compound	symmetry	theory	mean atomic volume [A^3/atom]
Cs2ReCl4F2	C2/m	r2SCAN+rVV10	26.0